Formula & Symmetry & Case & Theory & Remark & Result \\
\hline
In2Cu2TeS3 & #5 & N_{Te}, growth conditions giving the lowest defect formation energy & r2SCAN with HSE06 band edges & - & formation energy (charge 0, Fermi level at VBM) 3.22 eV; formation energy (charge -1, Fermi level at VBM) 3.26 eV \\
Cs2Te2 & #55 & (110) facet, Cs termination above Te, from the bulk band edges & r2SCAN+rVV10 & - & ionization energy 2.4 eV \\
Hg4BeSe5 & I-4 & self-trapped hole & r2SCAN+rVV10 & no self-trapped carrier was found & trapping energy 0.00 eV \\
Rh4Sc3Ca & #166 & (0001) facet, Ca termination above Rh & DFT-r2SCAN & - & work function Φ 2.5 eV \\
ordered In0.5Al0.5Sb & #160 & Sb_{In} & r2SCAN+rVV10 with HSE06 band edges & - & charge-state transition level (2+/+) referenced to the VBM 0.29 eV; charge-state transition level (2+/+) under the CBM 0.87 eV; charge-state transition level (+/0) referenced to the VBM 0.72 eV; charge-state transition level (+/0) under the CBM 0.44 eV \\
CdI2-type hafnium ditelluride & - & Mg in dilute solid solution & r2SCAN+rVV10 & it replaces Hf; with a chemical potential of -2.89 eV for the replaced atom & enthalpy of solution from the pure element -1.34 eV \\
YRbS2 & #166 & Cl_{S}, growth conditions giving the lowest defect formation energy & r2SCAN+rVV10 with HSE06 band edges & - & formation energy with the Fermi level at midgap -0.40 eV \\
SrSn & Cmcm & (001) surface, ending in SrSn over SrSn & DFT-r2SCAN & - & γ_surf 0.6 J m-2 \\
hafnium orthosilicate (HfSiO4) & #141 & H_{i} & PBE0 & - & charge-state transition level (+/−) referenced to the VBM 5.14 eV \\
Ba4Sb6O19 & #197 & Si_{Sb}, growth conditions giving the lowest defect formation energy & r2SCAN with HSE06 band edges & further charges may be stable & formation energy with the Fermi level at midgap 2.87 eV \\
Y5Mg4Pd & P4/mmm & (001) surface, ending in Y over Mg, Y, Mg, Y and Pd & DFT-r2SCAN & - & work function Φ 3.0 eV \\
In2Ba4Te2Se5 & #127 & Va_{In} & DFT-HSE06 & - & charge-state transition level (3+/+) referenced to the VBM 0.21 eV; charge-state transition level (3+/+) under the CBM 2.45 eV; charge-state transition level (+/−) referenced to the VBM 0.94 eV; charge-state transition level (+/−) under the CBM 1.72 eV; charge-state transition level (−/3−) referenced to the VBM 1.51 eV; charge-state transition level (−/3−) under the CBM 1.15 eV \\
alpha-aluminum oxide & #167 & C_{O}–Cu_{i} pair & PBE0 & the host may rearrange around C_O–Cu_i(+3); a level of C_O–Cu_i may be missing & metastable charge-state transition level (3+/2+) referenced to the VBM 2.81 eV \\
Ru2MgSc3 & #123 & neutral Va_{Ru}, Ru-rich regime & DFT-r2SCAN & - & formation energy of the unrelaxed defect 1.91 eV; total magnetic moment change ΔM 0.0 μ_B \\
TaCu2LaBa2O8 & #123 & (102) facet, half a layer of LaO termination above O & DFT-r2SCAN & - & directionally averaged tensile surface stress 1.0 N/m \\
Ba2HoRuO6 & Fm-3m & (111) surface, ending in half a plane of Ho over BaO3 & DFT-r2SCAN & 4f levels left out & height of occupied surface states above the valence-band maximum (VBM) 0.29 eV; directionally averaged tensile surface stress 0.4 N/m \\